BeLiNaS2 in Ima2 / r2SCAN+D3(BJ) (remark: doubtful: it includes the strain energy of another functional's geometry) / alloy formation enthalpy from the Ibam parent compounds Na2BeS2 and Li2BeS2 24.63 meV per atom